First-principles data

LiPbBO3 (P3, trigonal) was studied in r²SCAN, static, by perturbation theory, where its zero-frequency second-order non-linear optical coefficient d of the powder equals 5.92 pm/V and its largest static nonlinear optical coefficient d for parallel polarisations equals 8.96 pm/V. Within PBE, LaCu2O4 (I41/a) (no spin) is found to have a density of 6.33 g/cm³, an atomisation energy per atom of 5.01 eV per atom and a density of states at the Fermi level of 0.69 per eV per atom. Within r²SCAN, ZnRh2Se4 (Fd-3m, cubic) is found to have a net magnetic moment μ of 0.00 μB/atom. Within r²SCAN+U, BeMoF6 (R-3, rhombohedral) (remark: the magnetic order is undecided) is found to have a largest site-resolved magnetic moment of 1.13 μB, a spontaneous magnetization of 0.27 T and an energy of the lowest non-ferromagnetic order relative to the ferromagnetic state of 0.0 meV per magnetic atom. RbBrF4 (I4/mcm, tetragonal) was studied in PBE0, where its calculated energy band gap equals 6.12 eV. RhOCl2 (Immm) was studied in r²SCAN+rVV10 (remark: the magnetic order is undecided), where its net magnetic moment μ equals 0.00 μB/atom. ScNiP (F-43m, cubic) was studied in r²SCAN, where its density equals 4.96 g/cm³, its energy relative to competing phases equals 137 meV atom⁻¹ and its atomisation energy per atom equals 5.17 eV per atom. Experimentally, LiOH (P4/nmm) has a cohesive energy of 266.48 kcal/mol (single crystal, atomization enthalpy at 298.15 K). Experimentally, LiOH (tetragonal, P4/nmm) has a density of 1.46 g/cm³ (298 K). LiOH (P1, triclinic) was studied in r²SCAN+rVV10, where its density equals 1.74 g/cm³, its energy relative to competing phases equals 40 meV atom⁻¹ and its atomisation energy per atom equals 3.90 eV per atom. Within DD-RSH-CAM, Ca(N3)2 (P-1, triclinic) is found to have a calculated DD-RSH-CAM E_g(min. direct) − E_g(fundamental) of 0.04 eV. Within PBEsol+DMFT at 600 K with a fixed double counting, paramagnetic, Y2FeGe6 (Amm2, orthorhombic) (double counting: fixed, kelvin: 600) is found to have a DMFT bandgap E_g in the PM phase of 0.0 eV, a DFT+DMFT mass enhancement factor of 1.9, a DMFT Sommerfeld coefficient per mole of formula units of 34.4 mJ/(mol K²), a DMFT long-time local moment along one axis in the paramagnetic state, maximum over sites of 1.1 μB and a maximum root-mean-square z component of the instantaneous local moment in DMFT of 1.90 μB. Th2PaIr3Pd2 (Cmcm, orthorhombic) was studied in r²SCAN, where its formation enthalpy equals -0.97 eV per atom. Within r²SCAN, Ca3Ni4Si11 (Amm2, orthorhombic) is found to have a density of 3.87 g/cm³, an energy relative to competing phases of 34 meV atom⁻¹, an atomisation energy per atom of 4.68 eV per atom and a density of states at the Fermi level of 0.23 per eV per atom.